DFT results

hexagonal molybdenum monocarbide (space group P-6m2, #187), vacancy-mediated migration of palladium, substituting for C, as a complex with a vacant C site | r2SCAN | Bader charge of Pd (at the transition state): -0.40 e | magnetic moment of Pd (at the transition state): 0 μB | relaxation volume (at the transition state): 15.0 Å³ | shortest Pd-C distance (at the transition state): 2.11 Å | shortest Pd-Mo distance (at the transition state): 2.26 Å
Pd-for-W substitution in amorphous W2C, site-averaged | r2SCAN (remark: a learned potential made the glass) | Bader charge of Pd: -0.34 e | Bader volume of Pd: 15.6 Å³ | magnetic moment of Pd: 0 μB | distance from Pd to its nearest atom: 2.22 Å
pristine palladium (111) substrate, surface Pd atom (bonded to 9 Pd, and to Cl of the adsorbate; 0.1 Å above the adsorbate-free surface's top heavy atom) beside reacted SiHCl3 (split into Cl3Si (on Pd) and H (on Pd)), θ = 0.95 nm⁻² | r2SCAN on r2SCAN+rVV10 geometries (remark: other products may be lower) | Bader charge of Pd (ground state): 0.08 e | Bader charge of Pd (with the core hole, counting its charge): 0.25 e
RuTi (space group Pm-3m), Pd migration by the vacancy mechanism, on Ti's site, paired with a vacancy of Ti | r2SCAN | Bader charge of Pd (in the lowest state): -0.60 e | magnetic moment of Pd (in the lowest state): 0 μB | relaxation volume (in the lowest state): -6.7 Å³ | shortest Pd-Ru distance (in the lowest state): 2.70 Å | shortest Pd-Ti distance (in the lowest state): 2.92 Å